Simulation summary

crystal  case  theory  remark  log10 of the equilibrium fractional coverage by the intact molecule, ignoring reactions (250 °C)
methyl-functionalized amorphous SiO2 (model of SiOCH) with 2.8 Si-CH3/nm² and 1.4 OH/nm²  butanal adsorbed, lateral cell area 1.45 nm², under 10 Pa of gas  transition-state theory on HSE06-D3(BJ)//r2SCAN+rVV10  not checked against measurements; one patch of a glass that a learned potential made; the slab may have a lower form  -5.4